Computed values

r2SCAN+rVV10 gives Pd(111) with adsorbed N₂H₄ and no other surface species or termination layer (intact molecule, surface coverage 0.95 nm^-2) a min. d(N–Pd), adsorbate N to surface Pd of 2.09 Å, a largest Δr(N–H) upon adsorption of 0.012 Å and a largest adsorption-induced change in N-N bond length of 0.009 Å.